Computed values

Calculations on Sc<sub>2</sub>HfN<sub>3</sub> (space group I4/mmm, #139) with SevenNet-l3i5 (machine-learned potential) yield a min. optical phonon freq. at Γ (imag. as negative) of 148.4 cm-1.
Calculations on Sc<sub>2</sub>AsTe (space group P6<sub>3</sub>/mmc, #194) (under biaxial strain of -1% in the (0001) plane) with r2SCAN yield a min. optical phonon freq. at Γ (imag. as negative) of 82.00 cm-1.
With PBEsol, we obtain for LiZn<sub>2</sub>ScO<sub>4</sub> (space group I-42m, #121) a min. optical phonon freq. at Γ (imag. as negative) of 145.4 cm-1, a mean high-frequency relative permittivity of 3.995, a static refractive index n(0) averaged over directions of 1.999 and a signed birefringence (n<sub>ε</sub> − n<sub>ω</sub>) of 0.033.
With PET-OMat-S (machine-learned potential), we obtain for KAgH<sub>3</sub> (space group I4/mmm, #139) a min. optical phonon freq. at Γ (imag. as negative) of 67.65 cm-1.
With r2SCAN, we obtain for LiCo2GaO4 (space group I-42m) a min. optical phonon freq. at Γ (imag. as negative) of 163.0 cm-1.
Calculations on D019 Ti<sub>3</sub>Ga with MACE-MPA-0 (machine-learned potential) yield a min. optical phonon freq. at Γ (imag. as negative) of 105.8 cm-1.
Calculations on NbCuIn<sub>2</sub> (space group P4/mmm, #123) with MACE-MPA-0 (machine-learned potential) yield a min. optical phonon freq. at Γ (imag. as negative) of 98.82 cm-1.
Calculations on Sr<sub>4</sub>SbTe<sub>2</sub>Cl (space group I4/mmm, #139) ((100) biaxial strain, ε<sub>∥</sub> = +2.4%, ε<sub>⊥</sub> = 0) with PBEsol yield a min. optical phonon freq. at Γ (imag. as negative) of -35.26 cm-1.
Calculations on AsNO (space group Cc, #9) with PBEsol yield a min. optical phonon freq. at Γ (imag. as negative) of 175.3 cm-1.
With PBEsol, we obtain for Cs<sub>2</sub>Na<sub>2</sub>ZrS<sub>3</sub>Se (space group P1, #1) a min. optical phonon freq. at Γ (imag. as negative) of 32.20 cm-1, a mean high-frequency relative permittivity of 3.275 and a static refractive index n(0) averaged over directions of 1.810.
Calculations on ordered ReS1.25Se0.75 (space group P3m1, trigonal) with HSE06+D3(BJ) yield a min. optical phonon freq. at Γ (imag. as negative) of 21.90 cm-1.
Calculations on AsN<sub>2</sub>F<sub>5</sub> (space group Immm, #71) with rVV10 yield a min. optical phonon freq. at Γ (imag. as negative) of -129.2 cm-1.
Calculations on Mo3AlGa2Sb3 (space group Fmm2) (-0.8% biaxial strain in the (100) plane) with PET-OMAD-S (machine-learned potential) yield a min. optical phonon freq. at Γ (imag. as negative) of 104.7 cm-1.
With PET-OMAD-S (machine-learned potential), we obtain for Zr<sub>4</sub>GaSnC<sub>2</sub> (space group P-6m2, #187) a min. optical phonon freq. at Γ (imag. as negative) of 65.46 cm-1.
With SevenNet-l3i5 (machine-learned potential), we obtain for antiperovskite Co<sub>4</sub>N (under biaxial strain of +2.4% in the (001) plane) a min. optical phonon freq. at Γ (imag. as negative) of 78.67 cm-1.
With PET-OMat-S (machine-learned potential), we obtain for Ir<sub>3</sub>Co (space group Pm-3m, #221) (using the Ir<sub>3</sub>Rh cell parameters) a min. optical phonon freq. at Γ (imag. as negative) of 87.78 cm-1.